r2SCAN on r2SCAN+rVV10 geometries run on bare Mo(110), C atom (in C6H18HfN3; bonded to 3 H and N; C-N 1.45 Å) of the adsorbed product of the step Hf(NMe2)4 → Hf(NMe2)3* + NMe2*, coverage 0.89 per nm² (remark: the product may have lower forms; the hole is probably overscreened in this small cell; a charge-transfer final state, so the main line may lie higher) finished: Bader charge of C with the core hole (hole charge included) = -0.75 e, Bader electrons gained by the adsorbate upon core-hole creation (overestimates the charge transfer) = 0.69
r2SCAN on r2SCAN+rVV10 geometries run on gaseous carbon dioxide (CO2), C atom (bonded to 2 O), single molecule in vacuum finished: Bader charge on C in the ground state = 2.23 e, Bader charge of C with the core hole (hole charge included) = 1.09 e
r2SCAN on r2SCAN+rVV10 geometries run on bare RuAl(110), C atom (bonded to 2 F, and to 2 Ru of the surface) of intact adsorbed CF2, coverage 1.00 per nm² (remark: at best metastable, as a reacted form is lower) finished: Bader charge on C in the ground state = 0.76 e, Bader charge of C with the core hole (hole charge included) = 0.15 e, Bader electrons gained by the adsorbate upon core-hole creation (overestimates the charge transfer) = 1.05
r2SCAN on r2SCAN+rVV10 geometries run on amorphous HfO2 with a surface OH density of 6.7 nm⁻², C atom (bonded to 3 H and C) of intact adsorbed EtSH, at a coverage of 0.84/nm² (remark: one small patch, and a learned potential made the glass) finished: Bader charge on C in the ground state = -0.09 e, Bader charge of C with the core hole (hole charge included) = -1.12 e, Bader electrons gained by the adsorbate upon core-hole creation (overestimates the charge transfer) = 0.10
r2SCAN on r2SCAN+rVV10 geometries run on bare Si(100), with buckled dimers (p(2×2)), C atom (bonded to H, 2 C and Zr; one of 5 alike) of intact adsorbed ZrCp(NMe2)3, coverage 0.85 per nm² (remark: partly dissociated, with a bond stretched by over 18%; less sure, as electrons probably drifted into a level that the hole pulls down) finished: Bader charge of C with the core hole (hole charge included) = -1.30 e, Bader electrons gained by the adsorbate upon core-hole creation (overestimates the charge transfer) = 0.34
r2SCAN on r2SCAN+rVV10 geometries run on amorphous SiO2 with 4.1 Si-CH3 per nm², C atom (bonded to 3 H and Al; one of 2 alike) of intact adsorbed AlMe2Cl, coverage 0.69 per nm² (remark: one small patch, and a learned potential made the glass) finished: Bader charge on C in the ground state = -0.69 e, Bader charge of C with the core hole (hole charge included) = -1.34 e, Bader electrons gained by the adsorbate upon core-hole creation (overestimates the charge transfer) = 0.06
r2SCAN on r2SCAN+rVV10 geometries run on (0001) face of ruthenium with 25% of its hcp hollows filled by oxygen in a 2×2 superstructure, C atom (bonded to 3 C) of intact adsorbed Pt(MeCp)Me3, at a coverage of 0.99/nm² (remark: partly dissociated, with a bond stretched by over 18%) finished: Bader charge on C in the ground state = -0.05 e, Bader charge of C with the core hole (hole charge included) = -1.21 e, Bader electrons gained by the adsorbate upon core-hole creation (overestimates the charge transfer) = 0.69
r2SCAN on r2SCAN+rVV10 geometries run on Ir(111), with a quarter layer of O in fcc hollows (2×2), C atom (in C14H17Ru; bonded to 3 C and Ru; one of 2 alike) of the adsorbed product of the step Ru(EtCp)2 → C14H17Ru* + H* (Ru(EtCp)2 dissociates at a C-H bond of an ethyl's CH3), coverage 0.98 per nm² (remark: the product may have lower forms) finished: Bader charge on C in the ground state = -0.13 e, Bader charge of C with the core hole (hole charge included) = -1.18 e, Bader electrons gained by the adsorbate upon core-hole creation (overestimates the charge transfer) = 0.47